First-principles data

HSE06 gives W on Hf's site in HfZrO4 in Pc (polar orthorhombic phase, Hf and Zr in alternate (001) planes, charge -1, spin 3/2, about C1 symmetry, nucleus: O with 2 Zr at 2.11 to 2.24 Å, 1 W at 2.21 Å and 1 Hf at 2.24 Å, 2.21 Å from the atom with the most spin) a net p spin on the atom (in its PAW sphere) of 0.016 electrons.
HSE06 gives Si on In's site next to Zn on In's site in bixbyite In2O3 in Ia-3 (charge +1, spin 1/2, on the In site with 6 O at a mean 2.19 Å and the In site with 6 O at a mean 2.19 Å, about C1 symmetry, nucleus: O with 3 In at 2.12 to 2.20 Å and 1 O at 2.23 Å, with the most spin) (remark: a lower, rearranged state exists) a net p spin on the atom (in its PAW sphere) of 0.484 electrons.
HSE06 predicts that Pd replacing Si (PdSi) in beta-trisilicon tetranitride in P6₃/m (charge 0, spin 1, about C1 symmetry, nucleus: N with 2 Si at 1.71 to 1.72 Å and 1 Pd at 1.88 Å, 1.88 Å from the atom with the most spin) (remark: the ground state is unsure) has a net p spin on the atom (in its PAW sphere) of 0.211 electrons.
HSE06 gives the Mg-Cl pair (MgAl–ClO) in alpha-aluminum(III) oxide (charge +1, spin 1/2, about C1 symmetry, nucleus: O with 3 Al at 1.85 to 1.96 Å and 1 Mg at 2.22 Å, 2.65 Å from the atom with the most spin) (remark: this charge is never the stable one) a net p spin on the atom (in its PAW sphere) of 0.025 electrons.
HSE06 predicts that the vacancy-C pair (VB–CN) in hexagonal boron nitride (at the measured lattice, charge -1, spin 1/2, about C1 symmetry, nucleus: N with 3 B at 1.44 to 1.47 Å, 2.79 Å from the atom with the most spin) (remark: a lower, rearranged state exists) has a net p spin on the atom (in its PAW sphere) of 0.020 electrons.
HSE06 predicts that Ag on Zn's site next to interstitial H in wurtzite ZnO in P63mc (charge +1, spin 1/2, about Cs symmetry, nucleus: O with 3 Zn at 1.94 to 2.01 Å and 1 Ag at 2.02 Å, 2.02 Å from the atom with the most spin, mean of 2 alike) (remark: sensitive to the k-mesh) has a net p spin on the atom (in its PAW sphere) of 0.126 electrons.
HSE06 predicts that the Ta-Al pair (TaHf–AlHf) in m-hafnium(IV) oxide (charge +1, spin 1/2, about C1 symmetry, nucleus: O with 1 Al at 1.84 Å and 2 Hf at 2.04 to 2.14 Å, 2.64 Å from the atom with the most spin) (remark: a lower, rearranged state exists) has a net p spin on the atom (in its PAW sphere) of 0.037 electrons.
HSE06 gives Cd on Ga's site next to F on N's site in wurtzite GaN in P63mc (charge 0, spin 1/2, about C1 symmetry, nucleus: N with 3 Ga at 1.89 to 1.91 Å and 1 Cd at 2.16 Å, 3.82 Å from the atom with the most spin) (remark: this charge is never the stable one) a net p spin on the atom (in its PAW sphere) of 0.023 electrons.
HSE06 gives the H-Ta pair (Hᵢ–Ta(Zr)) in m-zirconium(IV) oxide (charge -1, spin 1/2, about C1 symmetry, nucleus: O with 2 Zr at 2.03 to 2.16 Å and 1 Ta at 2.07 Å, 2.07 Å from the atom with the most spin) a net p spin on the atom (in its PAW sphere) of -0.002 electrons.
HSE06 gives the Zr-Hf pair (ZrAl–HfAl) in wurtzite aluminium nitride in P6₃mc (charge 0, spin 1, about Cs symmetry, nucleus: N with 2 Al at 1.82 Å, 1 Hf at 2.10 Å and 1 Zr at 2.11 Å, 2.11 Å from the atom with the most spin) (remark: the ground state is unsure) a net p spin on the atom (in its PAW sphere) of 0.016 electrons.
HSE06 gives the Ti-Sc pair (TiMg–ScMg) in rock-salt magnesium monoxide (charge 0, spin 3/2, about C2v symmetry, nucleus: O with 4 Mg at 2.01 to 2.14 Å, 1 Sc at 2.12 Å and 1 Ti at 2.17 Å, 2.17 Å from the atom with the most spin, mean of 2 alike) a net p spin on the atom (in its PAW sphere) of 0.011 electrons.
HSE06 predicts that the N-Al pair (NO–AlSi) in zircon (ZrSiO₄) (charge +3, spin 1/2, about C1 symmetry, nucleus: O with 1 N at 1.16 Å and 2 Zr at 2.44 to 2.65 Å, 1.16 Å from the atom with the most spin) has a net p spin on the atom (in its PAW sphere) of 0.161 electrons.
HSE06 gives K in an interstitial position (Kᵢ) in alpha-quartz silicon(IV) oxide in P3₂21 (charge 0, spin 1/2, about C1 symmetry, nucleus: O with 2 Si at 1.60 to 1.61 Å, 3.59 Å from the atom with the most spin, mean of 2 alike) (remark: this charge is never the stable one) a net p spin on the atom (in its PAW sphere) of 0.004 electrons.
HSE06 gives Hg on Ga's site in β-Ga2O3 in C2/m (charge +1, spin 1, on the Ga site with 6 O at a mean 2.00 Å, about Cs symmetry, nucleus: O with 3 Ga at 1.89 to 2.08 Å and 1 Hg at 2.20 Å, 2.2 Å from the atom with the most spin, mean of 2 alike) a net p spin on the atom (in its PAW sphere) of 0.172 electrons.
HSE06 gives Ni replacing Sn (NiSn) in rutile tin(IV) oxide (charge -1, spin 3/2, about D2h symmetry, nucleus: O with 3 Sn at 2.06 to 2.07 Å, 4.65 Å from the atom with the most spin, mean of 2 alike) (remark: the ground state is unsure) a net p spin on the atom (in its PAW sphere) of 0.007 electrons.
HSE06 gives Ag replacing Ti (AgTi) in rutile titanium(IV) oxide (charge -2, spin 1/2, about C2h symmetry, nucleus: O with 2 Ti at 1.87 to 1.92 Å and 1 Ag at 2.10 Å, 2.1 Å from the atom with the most spin, mean of 2 alike) a net p spin on the atom (in its PAW sphere) of 0.113 electrons.